Simulation summary

Q: What does dielectric-dependent PBE0 give for the a-Sr0.6Si0.4O1.4/GaN heterojunction (remark: a learned potential made the glass)?
A: The calculated energy gap of the insulator is 6.364 eV.